NaYSe$_2$ (R$\bar{3}$m) by PBE => minimum optical phonon frequency ω$_{min}$ at the Γ point (imaginary modes negative) 113.0 cm⁻¹
galena (PbS) (Fm-3m) by PBEsol => bulk elastic modulus 60 GPa; vs experimental value: bulk modulus = 58.6 GPa (galena, single crystal, 298 K, adiabatic)
W$_2$Pt (Fm$\bar{3}$m) by SevenNet-l3i5 (machine-learned potential) => minimum optical phonon frequency ω$_{min}$ at the Γ point (imaginary modes negative) 74.57 cm⁻¹
Zn2Ni3O5 (R-3m), no spin by PBEsol+U (remark: doubtful: it includes the strain energy of another functional's geometry) => relative energy E$_{rel}$ (FM-initialized state taken as zero) 2005 meV per Ni atom
ZrSiO$_4$ (F$\bar{4}$3m), constrained to the GeSiO$_4$ lattice by PBEsol => C$_{11}$ 203.2 GPa, C$_{12}$ 245.0 GPa, C$_{44}$ -60.16 GPa
ScNbNi2 (Pm) by PBE => electronic density of states near the Fermi level (within about 0.2 eV) 0.727 states/eV per atom, mean Fermi velocity ⟨v$_F$⟩ 2.067 10⁵ m/s
PbAl$_7$ (P4/mmm) by PET-OMat-S (machine-learned potential) => bulk elastic modulus 55 GPa
ZrOS (F$\bar{4}$3m) by CHGNet 0.3.0 (machine-learned potential) (remark: without LO-TO splitting) => highest phonon wavenumber at q = 0 (without LO–TO splitting) 390 cm⁻¹
Hf$_2$Ti$_2$C$_3$N (R$\bar{3}$m), +1.5% strain applied along the [0001] axis by PBE => lattice parameter a 3.169 angstrom, lattice parameter c 31.25 angstrom, mass density 9.215 g cm⁻³, average distance from each atom to its closest neighbor 2.228 angstrom, min. Hf–1NN distance 2.230 angstrom, maximum distance from Hf to its first-shell neighbors 2.314 angstrom
HfZrGe2O8 (C2/m), +1.5% uniaxial strain along [010], other dimensions held by r2SCAN => hole eff. mass (directional harmonic avg.) 1.711 mₑ
Co$_2$Ni$_2$SnGe (P3m1), pressure: 5 GPa by PBEsol => electronic density of states near the Fermi level (within about 0.2 eV) 0.857 states/eV per atom
FeCoB$_2$ (Pmn2$_1$), [001]–[100] shear strain: +3.6% by PBE => electronic density of states near the Fermi level (within about 0.2 eV) 0.601 states/eV per atom, DOS spin polarization near E$_F$ -65.83 %, maximum spin magnetic moment on a single atom 1.250 μ_B, strain energy per atom 6.089 meV atom⁻¹, shear stress 6.903 GPa
tetragonal K$_2$SnBr$_6$ (P4/mnc), +1% strain applied along the [100] axis by HSE06@PBE => calculated direct band gap 2.565 eV
KGdO$_2$ (R$\bar{3}$m) by PET-OMat-S (machine-learned potential) => cell volume per atom 17.0 Å³/atom
Si$_3$GeN$_4$SeO (P1), P1 ordering, 46% unlike pairs by PBEsol => lattice parameter a 4.894 angstrom, b-axis lattice constant 5.532 angstrom, lattice parameter c 5.558 angstrom, mass density 3.916 g cm⁻³, average distance from each atom to its closest neighbor 1.770 angstrom
Mg$_2$TlGa (F$\bar{4}$3m) by PBEsol => electronic density of states near the Fermi level (within about 0.2 eV) 0.386 states/eV per atom